Calculated properties

[r²SCAN ΔSCF] amorphous oxide with a metal composition of In:Ga:Zn = 3:2:1, In atom (neighbours O at 2.10, 2.10, 2.15, 2.17 and 2.43 Å; H at 1.87 Å; nearest metal In at 3.12 Å; 1.87 Å from the defect) at an O vacancy holding one H (charge -1; as H on metal; the missing O was bonded to 3 In; nearest metals In at 1.9 Å, In at 2.0 Å, In at 2.4 Å, In at 3.0 Å and Ga at 3.5 Å) (remark: not checked against measurements; a learned potential made the glass; metals trap two of the electrons, and in HSE06 such forms are almost never as stable as charge +1; without the cell's charged background, about 0.2 eV higher per unit of positive charge): EB(In 3d) − ⟨EB(In 3d, defect-free film)⟩ = -0.37 eV
[PBEsol on r²SCAN geometries] amorphous Nb₂O₅ with one added Ir atom, charge +3, mean over cells (remark: not checked against measurements; a learned potential made the glass; a lower path may be missing; a saddle is unconfirmed; the glass settles at the lowest site, which raises the barrier): migration barrier over 10 Å from the lowest-energy site = 2.88 eV
[RPBE] one adsorbed Nb atom on an Pt(111) substrate, unreacted with the surface (remark: the same calculation in r2SCAN+rVV10 missed its lab check): binding energy relative to the free atom (positive = bound) = 6.52 eV
[RPBE//r²SCAN+rVV10] Si(100)-2×1 fully terminated by H–Si–Si–H dimers, reaction Si-H* + GaEt3 → Si-Et* + GaHEt2 (ligand's swap with surface hydrogen), 1.18 nm² cell (remark: not checked against measurements): activation energy Ea measured from the adsorbed state = 1.47 eV, saddle-point energy relative to the reactant asymptote = 1.87 eV, reverse activation energy relative to the adsorbed products = 1.19 eV, overall energy barrier including desorption (largest rise from any state to a subsequent one) = 1.87 eV
[r²SCAN ΔSCF on r²SCAN+rVV10 geometries] bare Rh(111), F atom (in F5W; bonded to W; F-W 1.85 Å; one of 2 alike) of the adsorbed product of the step WF6 → WF5* + F*, coverage 1.01 per nm² (remark: its lab check passed, but had no case like this; the product may have lower forms): F 1s binding energy (referenced to the Fermi level, calibrated to one measured line) = 684.41 eV
[r²SCAN on HSE06 geometries] HfO2 (space group Pca21), F on O's site next to N on O's site, charge +1, spin 1/2, on the O site with 3 Hf at a mean 2.10 Å and the O site with 3 Hf at a mean 2.10 Å, about C1 symmetry, nucleus: N with 3 Hf at 2.10 to 2.20 Å, part of the defect and with the most spin (remark: the electron may be partly the host's own): ¹⁴N nuclear quadrupole coupling constant = 5.78 MHz, Voronoi spin population of the atom = 0.826 electrons
[rev-vdW-DF2] α-cristobalite SiO2(101) with 2.4 OSiMe3 and 2.4 OH per nm², band of the umbrella of CH3 bonded to Si (2 modes per cell) at the reacting site before the step O-H* + SiMe3(NMe2) → O-SiMe3* + HNMe2, 1.6 nm² cell (remark: not checked against measurements; one of several forms of this termination): per-cell infrared absorption intensity for light polarized normal to the surface = 1.5 km/mol
[HSE06 on r²SCAN geometries] amorphous gallium-zinc oxide (5:1 Ga:Zn), Ga atom (bonded to 4 O; 2.33 Å from the defect) at an O vacancy holding one H (charge +1; as H on metal; the missing O was bonded to 2 Ga and 1 Zn; nearest metals Ga at 1.7 Å, Zn at 2.0 Å, Ga at 2.5 Å, Ga at 2.8 Å and Ga at 3.2 Å) (remark: such values missed their lab check; a learned potential made the glass): C_Q(⁷¹Ga) = 26.7 MHz